compound & space group & system & functional & remark & calculated widest gap near the Fermi level [eV] & calculated gap between filled and empty levels [eV] & net spin moment of the cell [μB] & largest spin moment on one atom [μB] \\
\hline
Mg4 S5 Se3 Zn4 & P3m1 & substitutional P on the Se site (site 3 of 3), 1/9 substitution & DFT-HSE06 & doubtful: a hybrid seldom loses a moment, so this one has probably kept a false state from its start & 2.424 & 0.000 & 0.000 & 0.000 \\